{"compound": "LaMn₂Ni₃ (110)", "space_group": "#65", "method": "r2SCAN", "adsorption energy of whole N2 in r2SCAN [eV]": -1.80}
{"compound": "ScTiCo₂Si₂ (101)", "space_group": "#11", "method": "r2SCAN", "adsorption energy of whole N2 in r2SCAN [eV]": -1.27}
{"compound": "Nd₂Ni₂In (010)", "space_group": "#65", "method": "r2SCAN", "adsorption energy of whole N2 in r2SCAN [eV]": -1.31}
{"compound": "V3S4", "space_group": "C2/m", "system": "(001) surface", "method": "r2SCAN", "adsorption energy of whole N2 in r2SCAN [eV]": -0.77}
{"compound": "V₈S₇ (010)", "space_group": "#6", "method": "r2SCAN", "adsorption energy of whole N2 in r2SCAN [eV]": -1.85}
{"compound": "ZrTc₄Ge₂ (010)", "space_group": "#65", "method": "r2SCAN", "adsorption energy of whole N2 in r2SCAN [eV]": -0.67}
{"compound": "SrLaNiSn (101)", "space_group": "#62", "method": "r2SCAN", "adsorption energy of whole N2 in r2SCAN [eV]": -2.62}
{"compound": "HfMnNi₄ (111)", "space_group": "#216", "method": "r2SCAN", "adsorption energy of whole N2 in r2SCAN [eV]": -1.06}
{"compound": "ThSi (010)", "space_group": "#63", "method": "r2SCAN", "adsorption energy of whole N2 in r2SCAN [eV]": -1.31}